DFT results

fcc platinum, neutral interstitial nitrogen atom (N_i), 27-atom cell by rev-vdW-DF2 => density of states within about 0.4 eV of the Fermi level 1.231 states/eV per atom
barium hafnium sulfide (I4/mcm, No. 140), neutral vacant sulfur site (Va_S) (6-fold site), 30-atom cell, from the pure elements by GGA-PBEsol => formation energy 3.37 eV